DFT results

Formula & Symmetry & System & Method & Remark & Result \\
\hline
4H-silicon carbide & P6$_{3}$mc & Ti$_{\mathrm{i}}$ defect, 4H polytype, charge +1, spin 3/2, about C3v symmetry, nucleus: Si with 4 C at 1.88 to 1.89 Å, 3.68 Å from the atom with the most spin, mean of 3 alike & hybrid DFT (HSE06) & the isotropic part lacks core polarization & principal ²⁹Si hyperfine value (smallest in size) -3.71 MHz; principal ²⁹Si hyperfine value (middle in size) -3.74 MHz; principal ²⁹Si hyperfine value (largest in size) -5.00 MHz \\
amorphous oxide with a metal composition of In:Ga:Zn = 2:3:1 & - & interstitial H (charge 0; as H on metal; nearest metals Zn at 1.9 Å, Zn at 1.9 Å, In at 2.8 Å, In at 3.0 Å and Ga at 3.2 Å) & LAK on r2SCAN geometries & not checked against measurements; a learned potential made the glass; this form is never the stable one in HSE06 & standard deviation of the whole ESR pattern from In, Ga and H hyperfine splittings 14.8 mT; standard deviation of the whole ESR pattern from In, Ga and H hyperfine splittings (without the nucleus that adds most) 7.0 mT; participation ratio of the spin (as a share of a cell of about 170 atoms) 0.058 \\
pristine Ru(0001) & - & reaction NMe3 → C3H8N* + H* (by C-H scission; NMe3 = trimethylamine), supercell area of 1.01 nm² & r2SCAN+rVV10 & - & Bader charge of the reacting Ru atom at the transition state 0.05 e; Bader charge of the reacting C atom at the transition state 0.14 e; Bader charge of the reacting H atom at the transition state -0.03 e \\
neutral Al atom interacting with a neutral P atom in vacuum & - & lowest-lying state found, measured from the free-atom dissociation limit & scalar-relativistic Hartree-Fock & not checked against measurements & interaction energy (1.5 Å apart) 7.963 eV; interaction energy (1.6 Å apart) 4.944 eV; interaction energy (1.8 Å apart) 1.250 eV; interaction energy (2 Å apart) -0.310 eV \\
[Co(CH$_{2}$N$_{5}$)(OH)(H$_{2}$O)$_{3}$] dissolved in water & - & trigonal bipyramidal, quartet, ligand bound by 1 ring N; ligand, in any protonation state: 5-aminotetrazolate & ωB97M-V/SMD//B3LYP-D4 with no outer waters & - & HOMO energy -9.338 eV; LUMO energy (may be a diffuse state) 0.670 eV; continuum solvation energy -157.5 kJ/mol; dipole moment 8.03 D \\
solid Rh(C5H6ClO2)3 (C5H6ClO2 has SMILES CC(=O)C(Cl)=C(C)[O-]) & - & molecular solid, C2/c, 2 f.u. per primitive cell, assumed isostructural with the iron analogue & r2SCAN+rVV10//rev-vdW-DF2 & the same calculation in rev-vdW-DF2 missed its lab check on differences between like compounds & static sublimation energy (no vibrations) 153.5 kJ/mol; sublimation enthalpy at 298 K (estimated as the static energy minus 2RT) 148.5 kJ/mol \\
Lu3Cu4Si4 & Immm & r2SCAN structure, axes a < b < c & r2SCAN with spin–orbit coupling + Boltzmann transport with a constant mean free path & the same calculation in r2SCAN missed its lab check; a component's sign depends on the scattering that is assumed; so anisotropic that a polycrystal's value can lie far from the mean & ordinary weak-field Hall coefficient at 295 K (negative if electron-like) (field along a) 6.60 ×10⁻¹⁰ m³/C; ordinary weak-field Hall coefficient at 295 K (negative if electron-like) (field along b) 3.35 ×10⁻¹⁰ m³/C; ordinary weak-field Hall coefficient at 295 K (negative if electron-like) (field along c) 11.9 ×10⁻¹⁰ m³/C; ordinary weak-field Hall coefficient at 295 K (negative if electron-like) (averaged over directions) 7.30 ×10⁻¹⁰ m³/C \\
α-quartz SiO$_{2}$(0001) with 9.7 geminal OH groups per nm² & - & etch step (*O)2Si(OH)2 + HF(g) → (*O)2SiF(OH) + H2O(g) (HF replacing OH, with a neighbouring group of the surface as the proton's relay), cell area 1.44 nm² & r2SCAN+rVV10 & this method missed its lab check on barriers; a lower path may exist & activation barrier (from the adsorbed state) 1.24 eV; transition-state energy (relative to the separated reactants) 0.66 eV; reverse barrier (from the adsorbed products) 1.18 eV \\
gas-phase dissociative electron attachment e⁻ + BH(OiPr) → BH + OiPr⁻ & - & - & CCSD(T)//ωB97X-D3(BJ) & not checked against measurements & thermochemical threshold energy at 0 K 3.25 eV \\
dissociation of Ta(NH$_{2}$)Br$_{2}$* into Ta(NH$_{2}$)Br* and Br* on N-terminated ε-TaN(10$\bar{1}$1) & - & - & rev-vdW-DF2 & - & Ta-Br distance in the transition state (breaking bond) 3.02 Å; magnitude of the transition state's imaginary frequency (rigid slab) 32 cm-1; net Bader charge on the adsorbate in the transition state 0.06 e; zero-point correction to the forward barrier 0.01 eV \\
otherwise H-passivated Si(001)-2×1 surface with rebonded SB steps & - & reaction AsH2* + H* → AsH* + H2(g) (elimination from an adsorbed fragment; the group's H leaves with the other site's H) at two neighbouring rebonded atoms at a step's foot (Si-AsH2 and Si-H), surface supercell of 4.73 nm² & RPBE//r2SCAN+rVV10 & not checked against measurements & reaction energy (to the separated products, at the best site found) 0.94 eV \\
hexagonal La2O3 & P-3m1 & F on O's site, charge 0, spin 1/2, on the O site with 6 La at a mean 2.73 Å, about C3v symmetry, nucleus: La with 7 O at 2.31 to 2.76 Å, 3.97 Å from the atom with the most spin, mean of 3 alike & hybrid DFT (HSE06) & hardly checked against measurements for such a metal; this charge is never the stable one; the defect's images may have set the spin's place; the orbital term is left out, and may be large; the isotropic part lacks core polarization & isotropic ¹³⁹La hyperfine coupling a 14.4 MHz; axial ¹³⁹La hyperfine coupling b (A∥ = a + 2b) 0.30 MHz \\